Q: What does r2SCAN, against HSE06's band edges give for a nitrogen dopant on an oxygen site in zinc orthosilicate (I-42d)?
A: The donor depth below Ec is 3.73 eV, the deepest-level depth for N is 1.67 eV and the acceptor ionisation energy (EA − EV) is 3.07 eV.

Q: What does r2SCAN+rVV10, against HSE06's band edges give for interstitial cobalt in Sb16Se21S3 (P-1)?
A: The donor depth below Ec is 0.38 eV, the acceptor ionisation energy (EA − EV) is 1.09 eV and the deepest defect transition level, from the nearer of the VBM and CBM is 0.64 eV.